Simulation summary

orthorhombic GaOTi3 (space group Cmcm, #63) (spin-orbit: if heavy) was studied in r2SCAN, where its phonon-limited resistivity at 300 K along the best direction in r2SCAN, with any correction for spin-orbit coupling equals 27.02 μΩ cm, its ratio of the highest to the lowest resistivity by direction in r2SCAN, with any correction for spin-orbit coupling equals 5.35, its phonon-limited resistivity at 77 K by Ziman's formula in r2SCAN, with any correction for spin-orbit coupling equals 5.90 μΩ cm, its rise of the phonon-limited resistivity with temperature at 300 K equals 0.396 % per K, its Drude lifetime of the electrons at 300 K in r2SCAN, with any correction for spin-orbit coupling equals 8.4 fs and its plasma energy in r2SCAN, with any correction for spin-orbit coupling equals 3.26 eV.
In the lab, Hf3N4 (cubic (c-Hf3N4), I-43d) shows a density of 13.06 g/cm³. Within r2SCAN, orthorhombic Hf3N4 (space group Pnma, #62) is found to have a density of 12.19 g/cm³ and a cohesive energy of 7.26 eV/atom.
chalcopyrite As2MgSn was studied in full matrix elements in PBEsol, on HSE06's bands, where its electron mobility from full matrix elements equals 4000 cm²/(V s).
tetragonal Cu2SnTh2 (space group P4/mbm, #127) was studied in r²SCAN+rVV10, where its width of the hyperbolic range of photon energy equals 0.00 eV, its chroma C* equals 6, its lightness L* equals 82.8, its redness a* equals 1, its yellowness b* equals 6 and its least plasma energy over polarisations equals 3.23 eV.
Within r²SCAN+U, CoP2O7 (space group P21/c) is found to have a volume of 11.4 Å³ per atom.
hexagonal GaGeSr (space group P6_3/mmc, #194) was studied in phonons alone in r²SCAN, at 300 K, where its mean free path of electrons at 300 K in r2SCAN, with any correction for spin-orbit coupling equals 3.0 nm and its phonon-limited resistivity at 300 K equals 105.36 μΩ cm.
Within PBE0, Ba2LaCu2NbO8 (space group I4/mcm) is found to have a theoretical band gap of 3.19 eV.
cubic GeNi2O4 (space group Fd-3m, #227) was studied in r²SCAN+U, where its mean linear thermal expansion at 300 K in the full quasi-harmonic approximation by r2SCAN+U equals 6.1 10⁻⁶/K and its share of the positive part of the expansion at 300 K that modes with a negative Grüneisen parameter cancel, by r2SCAN+U equals 0.00 %.
Within r2SCAN, a monoclinic CuGaSSe(20-1) slab (space group Cc, #9) is found to have a surface energy of 0.48 J/m².
Within r2SCAN, a hexagonal BiPd(11-20) slab (space group P6_3/mmc, #194) is found to have a surface energy of 0.75 J/m².
post-perovskite CaO3Pt was studied in PBE0, where its static dielectric constant equals 11.6.
Within HSEsol, orthorhombic I2In (space group Pnna, #52) is found to have a theoretical band gap of 2.30 eV.
Within HSE06, alpha-quartz-type AsBO4 is found to have a theoretical least direct gap of 6.67 eV.
Within r2SCAN, tetragonal Fe5Ga2Si (space group P4/mmm, #123) is found to have a density of 7.64 g/cm³, an energy above competing phases of 135 meV/atom, a cohesive energy of 4.24 eV/atom and a states at Fermi level of 0.68 per eV per atom.
palmierite-type O8Sr3V2 was studied in HSE06, where its highest vibration at Γ, without the longitudinal shift, in HSE06 equals 926 cm⁻¹.
Experiment gives Lu2Te3 (Fddd) a density of 7.8 g/cm³. orthorhombic Lu2Te3 (space group Fddd, #70) was studied in r2SCAN, where its density equals 7.31 g/cm³, its energy above competing phases equals -149 meV/atom and its cohesive energy equals 4.65 eV/atom.
Within r2SCAN, a triclinic P2PtSi3(01-1) slab (space group P1, #1) (remark: may be polar) is found to have a surface energy of 1.41 J/m².
tetragonal AgAsIn2Se2 (space group I-4m2, #119) was studied in r2SCAN, where its shear modulus equals 17 GPa and its Young's modulus equals 47 GPa.
Within r²SCAN+rVV10, InGeS3 (space group R-3) (temperature: 300) is found to have a lattice thermal conductivity along c at 300 K by the Boltzmann equation in r2SCAN of 1.81 W/(m K).
Within r²SCAN+rVV10, monoclinic Li2S3Sn2 (space group C2/m, #12) is found to have a bulk modulus of 32 GPa.
Within Boltzmann equation in r²SCAN, Cu2ZnSiTe2Se2 (space group C2) is found to have a share of the lattice thermal conductivity that is tunnelling between modes at 300 K by the Boltzmann equation in r2SCAN of 1.43 %, a ratio of the best direction's lattice thermal conductivity to the worst's at 300 K by the Boltzmann equation in r2SCAN of 1.17, a lattice thermal conductivity in its worst direction at 300 K by the Boltzmann equation in r2SCAN of 5.19 W/(m K), a mean width of the phonons, as a share of their frequency, at 300 K by the Boltzmann equation in r2SCAN of 1.67 % and a mean lattice thermal conductivity in r2SCAN at 300 K of 5.75 W/(m K).
Within the Boltzmann equation for a metal (r²SCAN, scaled by Ziman's formula, with PBEsol's spin-orbit correction), hexagonal OSn3Zr5 (space group P6_3/mcm, #193) is found to have a phonon-limited resistivity at 77 K by Ziman's formula in r2SCAN, with any correction for spin-orbit coupling of 11.60 μΩ cm.
Within r²SCANh, monoclinic O7PbTi3 (space group P2_1/m, #11) is found to have a static dielectric constant of 48.0.
Within the Boltzmann equation for a metal (r²SCAN, scaled by Ziman's formula, with PBEsol's spin-orbit correction), rhombohedral SSbSc2 (space group R-3m, #166) is found to have a phonon-limited resistivity at 77 K by Ziman's formula in r2SCAN, with any correction for spin-orbit coupling of 5.34 μΩ cm.
Within phonons at Γ and the response to a field (r²SCAN+D4), α-GeSe (space group Pnma, #62) is found to have a static permittivity, as AMSET was given it of 18.0 and a polar phonon's effective energy of 25 meV.
Within HSE06, Ca3Al4O9 (space group Cmm2) is found to have a theoretical band gap of 5.66 eV.
cubic AsSc (space group Fm-3m, #225) (temperature: 300) was studied in Boltzmann equation in PET-MAD, on a structure that the potential relaxed and DFT didn't, where its mean lattice thermal conductivity at 300 K by the Boltzmann equation in a learned potential equals 24.67 W/(m K), its lattice thermal conductivity in its best direction at 300 K by the Boltzmann equation in a learned potential equals 24.67 W/(m K), its lattice thermal conductivity in its worst direction at 300 K by the Boltzmann equation in a learned potential equals 24.67 W/(m K), its ratio of the best direction's lattice thermal conductivity to the worst's at 300 K by the Boltzmann equation in a learned potential equals 1.00, its mean lattice thermal conductivity with one isotope of each element at 300 K by the Boltzmann equation in a learned potential equals 24.67 W/(m K) and its mean width of the phonons, as a share of their frequency, at 300 K by the Boltzmann equation in a learned potential equals 0.70 %.
Within PBEsol, with HSE06's band energies, CuPt-ordered AsGa2P (space group R3m, #160) (remark: not converged) is found to have a momentum relaxation time of electrons of 180 fs, an electron mobility from full matrix elements, along the best axis of 2100 cm²/(V s), an electron mobility in the basal plane, where the crystal is tetragonal, trigonal or hexagonal of 2100 cm²/(V s), a weighted electron mobility, the mobility times the density-of-states mass to the power 3/2 of 130 cm²/(V s) and an electron mobility along c, where the crystal is tetragonal, trigonal or hexagonal of 1300 cm²/(V s).
K2Mg6Pb3 (space group P-62m) was studied in r2SCAN, where its formation energy equals -0.13 eV per atom.
orthorhombic HgNa2Pb (space group Cmcm, #63) was studied in Meep, on r²SCAN+rVV10, where its wire-grid extinction ratio at 248 nm equals 11.8 dB and its wire-grid transmittance at 248 nm equals 36 %.
tetragonal Mg3Y2 (space group I4/mmm, #139) was studied in r2SCAN, where its volume equals 26.8 Å³ per atom.
Within HSE06, monoclinic Al2O6Sr3 (space group C2/c, #15) is found to have an electronic permittivity of 3.02, a lowest optical vibration at Γ of 74 cm⁻¹ and a highest vibration at Γ, with the longitudinal shift of 872 cm⁻¹.